Computed values

Al4P3Sb in P3m1 by SCAN (remark: doubtful: it includes the strain energy of another functional's geometry) → ΔH_f -0.56 eV per atom
NiAg2Si in I4/mmm by DFT (PBEsol) → ΔH_f 0.12 eV per atom
MgSnO3 in Pnma by r2SCAN+D3(BJ)-ATM → minimum optical phonon frequency ω_min at the Γ point (imaginary modes negative) -149.3 cm-1, mean electronic dielectric constant ε_∞ 3.776, polarization-averaged long-wavelength refractive index 1.943
PoTe3Cl4 in Cm by PET-MAD-S 1.6+D3(BJ) (machine-learned potential) → K_0 18 GPa